Q: What does r2SCAN give for perovskite TbScO₃ (at T = 600 K)?
A: The frequency below which heat is carried in 100 nm grains (50%) is 71 cm-1 and the frequency below which heat is carried in 100 nm grains (90%) is 368 cm-1.

Q: What does r2SCAN+U give for monoclinic Ca₃Mo₂O₇ (Cc)?
A: The mean linear thermal expansion (100 K) is 2.8 ppm/K, the mean linear thermal expansion (200 K) is 6.1 ppm/K, the mean linear thermal expansion (300 K) is 7.6 ppm/K, the mean linear thermal expansion (400 K) is 8.3 ppm/K, the mean linear thermal expansion (500 K) is 8.7 ppm/K and the mean linear thermal expansion (700 K) is 9.1 ppm/K.

Task: estimate the r2SCAN result for Ag4CdSi2S7 (Cc).
Answer: elastic constant (C44) 14.0 GPa, elastic constant (C55) 18.8 GPa, elastic constant (C66) 13.4 GPa, elastic constant (C15) 5.3 GPa, elastic constant (C25) -2.5 GPa and elastic constant (C35) 7.0 GPa

Q: What does r2SCAN give for hexagonal Y₃MnInS₇ (P6₃)?
A: The mean on site force constant (Y) is 108 N/m, the mean on site force constant (Mn) is 77 N/m, the mean on site force constant (In) is 184 N/m and the mean on site force constant (S) is 113 N/m.